Computed values

crystal, symmetry, case, method, remark, result
Ag, Fm3̄m, Pᵢ center, LAK + defect scattering theory, -, dρ_0/dc (c → 0) 10.6 μΩ cm per at.%
gaseous Te(SiMe3), -, name: (trimethylsilyl)tellurium, ωB97M-V//ωB97X-D3(BJ), not checked against measurements, vertical ionization energy 8.16 eV; adiabatic ionisation potential (AIP) 7.92 eV; vertical EA 1.97 eV; adiabatic EA 2.13 eV; vertical detachment energy of the anion 2.29 eV
Al₃Sc, Pm3̄m, Ir_Sc center, PBEsol on r²SCAN geometries, not checked against measurements, "E_sol(Ir), μ_Ir = E_bulk(Ir), μ_Sc = E_bulk(Sc) 1.49 eV"
gas-phase silylation MoH2Cp2 + SiH4 → MoH2(SiH3)Cp + CpH, -, -, r²SCAN-D4//ωB97X-D3(BJ), not checked against measurements, Δ_rH(298 K) 249.8 kJ/mol
Ni₃P, I4̄, r²SCAN geometry, HSE06 + Boltzmann transport with a constant mean free path, not checked against measurements, "orbital magnetoresistance with the field perpendicular to the current (three-axis average, field × mean free path = 100 T nm) 2.7 %; orbital magnetoresistance with the field perpendicular to the current (three-axis average, field × mean free path = 1000 T nm) 73 %; ordinary (orbital) longitudinal magnetoresistance averaged over three axes at a field–mean-free-path product of 100 T nm 0.94 %; ordinary (orbital) longitudinal magnetoresistance averaged over three axes at a field–mean-free-path product of 1000 T nm 22 %"
underdense amorphous InGaZnO₄ of density 5.24 g/cm³, -, "O atom (neighbours Ga at 1.80 Å (which has 4 O), Zn at 1.92 Å (4 O), Zn at 1.94 Å (2 O); 2.68 Å from the defect) at an O vacancy (charge 0; the missing O was bonded to 1 Ga and 2 Zn; nearest metals Zn at 1.4 Å, Zn at 1.6 Å, Ga at 1.6 Å, Zn at 3.5 Å and Ga at 3.6 Å), broadening width 1 eV, energies corrected to reproduce the experimental peak in ZnO", LAK with a full core hole on r²SCAN geometries, not checked against measurements; a learned potential made the glass, O K-edge absorption cross section at the 1st of 2 peaks 0.97 Mb; oxygen K-edge photoabsorption cross section at peak 2 of 2 0.90 Mb
the aqueous cleavage of the Si-F bond of Si(OH)3-F by H3PO4, -, "3 further explicit waters, etchant at 1 mol/L, associative path", LC-ωPBE-D3(BJ)/SMD//B3LYP-D4, this method missed its lab check, "ΔG‡(25 °C, largest rise from reactants or any earlier minimum) 67.2 kJ/mol; common logarithm of the transition-state theory (TST) rate per bond per second in 1 molar etchant at 25 °C 1.0"
reaction SiCl₂N(CH₃)₂* → N(CH₃)₂* + SiCl₂* on Si-terminated MnP-type RhSi(011) (axes b < a < c), -, -, harmonic transition-state theory on optB88-vdW//rev-vdW-DF2, the same calculation in rev-vdW-DF2 missed its lab check on barriers, "lg(k_fwd/s⁻¹) at 200 °C 9.1; lg(k_fwd/s⁻¹) at 300 °C 9.8; lg(k_fwd/s⁻¹) at 400 °C 10.3; log10 of the reverse rate constant in s⁻¹ at 300 °C, per site at unit coverages 9.4"
orthorhombic perovskite PbZrO₃, Pbam, "Mg_Pb center, lattice site 4g, 4 bonds to O averaging 2.50 Å", DD-RSH-CAM, -, most positive stable charge state 2 e; lowest stable charge state q -2 e
amorphous Ga-Zn oxide (Ga:Zn = 2:1), -, "Ga atom (bonded to 4 O; to 5 O without the defect; 3.11 Å from the defect) at an O vacancy holding one H (charge -1; as H on metal; the missing O was bonded to 3 Ga; nearest metals Ga at 1.8 Å, Ga at 2.4 Å, Ga at 2.5 Å, Ga at 2.6 Å and Zn at 3.0 Å)", DFT-r2SCAN, "such values missed their lab check; a learned potential made the glass; metals trap two of the electrons, and in HSE06 such forms are almost never as stable as charge +1", ⁷¹Ga quadrupolar coupling constant C_Q 15.1 MHz; asymmetry parameter of the nuclear quadrupole interaction 0.52
amorphous HfO2 with 6.7 OH per nm², -, "F atom (in C2F3O2; bonded to C; one of 3 alike) of reacted CF3COOH (split into C2F3O2 (on Hf) and H (on O)), coverage 0.84 per nm²", r²SCAN+rVV10, "one small patch, and a learned potential made the glass; other products may be lower", internuclear distance of the fluorine-carbon bond 1.34 Å; vertical offset Δz from the highest non-H atom of the pre-adsorption surface 1.5 Å
gas-phase dissociative ionization e⁻ + SnCl2(NEtMe) → SnCl2⁺ + NEtMe + 2 e⁻, -, -, B2GP-PLYP-D3(BJ)//ωB97X-D3(BJ), not checked against measurements, "E_th (thermochemical, 0 K) 11.04 eV"
solution equilibrium [In(H₂O)₆]^3+ + C₉H₆NO^- <=> [In(C₉H₆NO)(H₂O)₄]^2+ + 2 H₂O with water as the solvent, -, "ligand, in any protonation state: 8-hydroxyquinolinate", ωB97M-V/C-PCM//B3LYP-D4 with no outer waters, the same calculation in ωB97M-V/SMD missed its lab check; a structure keeps a stray imaginary mode, log10 K_assoc at T = 25 °C 33.9
gaseous Se(OH)2, -, name: dihydroxoselenium, ωB97X-D3(BJ), -, Hirshfeld partial charge on selenium 0.20 e; Hirshfeld group charge of each hydroxido ligand -0.10 e
"indium-doped Al₀.₇₅Sc₀.₂₅N, hexagonal BN-like polymorph with planarity enforced, 8.33% cation-site doping", -, "no applied stress, one SQS realization with cell contents Al₃₂Sc₁₂In₄N₄₈", DFT (LDA), the same calculation in HSE06 missed its lab check, calculated bandgap energy (counting any defect levels) 1.90 eV
m-ZrO₂, -, "(Cl_O–F_O) defect complex, charge +2, on the O site with 3 Zr at 2.05 to 2.16 Å, atom: F with 3 Zr at 2.16 to 2.43 Å, 4 O at 2.54 to 2.63 Å and 1 Cl at 2.71 Å, part of the defect", DFT-r2SCAN, -, ground-state Bader charge of F -0.81 e